Computed values

Calculations on an As_Se center (site 1 of 2) in 4Hb-Se2Ta [P63/mmc] (1/24 substitution) with PBE+D3(BJ) yield a lattice constant a of 3.433 Å, a c lattice constant of 24.41 Å, an average distance from the dopant site to its 3 nearest neighbors of 2.583 Å and a relative change in volume per atom of -0.450 %.
With PBE, we obtain for cubic Au4In7Sn [P-43m] a lattice constant a of 6.707 Å.
With PBEsol, we obtain for an Ag_Cd center in α-CdIn2Se4 (1/4 substitution) a lattice constant a of 5.763 Å, a c lattice constant of 5.911 Å, an average distance from the dopant site to its 4 nearest neighbors of 2.584 Å and a relative change in volume per atom of -0.773 %.
With PBEsol, we obtain for hexagonal ordered Ge0.75Si0.25 [P63mc] (biaxially strained by -1.6% in the (0001) plane) a lattice constant a of 3.903 Å and a c lattice constant of 13.06 Å.
Calculations on Ca2F3Br [R3m] with PBEsol yield a lattice constant a of 3.857 Å, a c lattice constant of 24.45 Å, a D_calc of 3.433 g/cc, an average nearest-neighbour interatomic distance of 2.371 Å and a Br–neighbour distance averaged over the 10 closest atoms of 3.216 Å.
Calculations on HfTi [Cm] with PBEsol yield a lattice constant a of 10.93 Å, a lattice constant b of 3.058 Å, a c lattice constant of 7.116 Å, a D_calc of 9.772 g/cc, an average nearest-neighbour interatomic distance of 2.931 Å and an angle β between the conventional lattice vectors a and c of 104.0 deg.
Calculations on tetragonal Al6CuRh [P4/mmm] with PBEsol yield a lattice constant a of 2.794 Å and a c lattice constant of 15.32 Å.
With PBE, we obtain for orthorhombic ordered InP0.75As0.25 [I212121] a lattice constant a of 6.016 Å, a lattice constant b of 6.017 Å, a c lattice constant of 24.04 Å, a D_calc of 4.787 g/cc, an average nearest-neighbour interatomic distance of 2.594 Å and an In–neighbour distance averaged over the 4 closest atoms of 2.605 Å.